LiMn3AsTe3 (space group R3m); r2SCAN meta-GGA; G 8 GPa; E 21 GPa
aluminum tantalum oxide AlTaO4 (space group Cmmm, no. 65); HSE06 hybrid DFT; calculated electronic band gap 3.5 eV
NiAg2TeO6 (space group R3, no. 146); r²SCANh; enthalpy of formation -0.8 eV/atom
Cu3VO4 (space group Pc), temperature: 300; Boltzmann equation in PET-MAD, on a structure that the potential relaxed and DFT didn't; phonon ⟨Γ/ω⟩ at 300 K (MLIP, BTE) 13.01 %
Sn2CuCo2Hf2Li (space group R3m, no. 160); r2SCAN meta-GGA; bulk modulus B 146 GPa
magnesium cobalt oxide Mg15CoO16 (space group P4/mmm, no. 123); r²SCAN+U; G 131 GPa; E 312 GPa
Ra-Hg-Sn-Bi compound Ra8Hg4Sn3Bi (space group Pmm2, no. 25); r2SCAN meta-GGA; density 7.69 g/cm^3; formation energy with respect to competing phases 60 meV per atom; atomization energy per atom 2.24 eV/atom; electronic DOS g(E_F) 0.41 per eV per atom
zinc chloride ZnCl2 (space group Ibam, no. 72), (130) facet; r²SCAN+rVV10 (remark: perhaps lowered by a distortion); surface energy γ 0.1 J/m²
Pd2Ga2O7 (space group C2/m); r2SCAN meta-GGA; bulk modulus B 110 GPa
copper sulfide Cu4S5 (space group R3m, no. 160); r²SCAN+rVV10; volume per atom 17 Å³ per atom
Be3P2Se2 (space group I41/amd, no. 141); r²SCAN+rVV10; G 64 GPa; E 154 GPa
CdZn3C4N8 (space group C222, no. 21); HSE06 hybrid DFT; calculated electronic band gap 3.9 eV
barium selenide BaSe2 (space group C2/c, no. 15), temperature: 600, bands: hse06, carriers: electrons, doping: 19; r²SCAN's bands fitted to HSE06's (with spin-orbit coupling); electronic band gap used (HSE06 hybrid functional, spin-orbit effects included) 1.58 eV
scandium iron silicide ScFeSi3 (space group I4mm, no. 107); r2SCAN meta-GGA; enthalpy of formation -0.4 eV/atom
platinum rhodium oxide Pt2Rh3O6 (space group P-3m1, no. 164); r²SCAN+D4 (remark: the magnetic order is undecided); net spin moment 0.0 μ_B/atom
Zr-Nb-In compound Zr3Nb4In (space group P4/mmm, no. 123); r²SCAN+rVV10; density 7.84 g/cm^3; atomization energy per atom 6.05 eV/atom; electronic DOS g(E_F) 1.099 per eV per atom